First-principles data

PbHfS3 (Pnma) by DFT (r2SCAN) → compression modulus 32 GPa
τ-Co20Al3B6 by DFT (r2SCAN) → compression modulus 213 GPa
n = 2 Ruddlesden–Popper Sr3Ti2O7 by r2SCAN+rVV10 → compression modulus 159 GPa
KMn2N2 (I4/mmm) by DFT (r2SCAN) → compression modulus 45 GPa
La5Ge6 (Cmmm) by DFT (r2SCAN) → compression modulus 68 GPa
rock-salt YN (Fm-3m) by r2SCAN+rVV10 → compression modulus 173 GPa
Y2TeS2 (Immm) by r2SCAN+rVV10 → compression modulus 52 GPa
Cu2SiSe3 (Cc) by r2SCAN+rVV10 → compression modulus 76 GPa
CrB-type NbB by DFT (r2SCAN) → compression modulus 273 GPa
NaCrF4 (P21/c) by r2SCAN+U → compression modulus 50 GPa
ZnSe by r2SCAN+rVV10 → compression modulus 68 GPa; vs expt.: bulk modulus = 59.5 GPa (cubic, single crystal, 298 K, from single-crystal elastic constants at constant E)
Na2La2Ti3O10 (I4/mmm) by DFT (r2SCAN) → compression modulus 135 GPa
CuPt-ordered GaAs0.5P0.5 by DFT (r2SCAN) → compression modulus 80 GPa
HgZn2Te3 (Cc) by r2SCAN+rVV10 → compression modulus 49 GPa
ordered Hf0.5Zr0.5O2 (P-1) by r2SCAN+rVV10 → compression modulus 182 GPa
Fe8Co2Si (C2/m) by DFT (r2SCAN) → compression modulus 181 GPa